Computed values

| formula | space group | functional | remark | E − E(R-3m ordering) [meV atom⁻¹] |
|---|---|---|---|---|
| L10 AuPd | P4/mmm, tetragonal | MACE-MPA-0 (machine-learned potential) | - | -23.29 |
| MgZnO2 | Fd-3m | LDA (VWN) | doubtful: it includes the strain energy of another functional's geometry | 0.360 |